{"formula": "CaNi4PbSi2", "sg": "P-6m2", "case": "neutral Pb vacancy, 32-atom cell, from the pure elements", "xc": "PBE", "remark": "doubtful: it includes the strain energy of another functional's geometry", "E_f [eV]": 1.25}